First-principles data

trigonal TlMnAsI$_{6}$ (P312), neutral Mn$_\text{i}$, 27-atom cell
functional: HSE06
calculated widest gap near the Fermi level: 1.918 eV
calculated gap between filled and empty levels: 1.918 eV
net spin moment of the cell: 20 μB
largest spin moment on one atom: 4.683 μB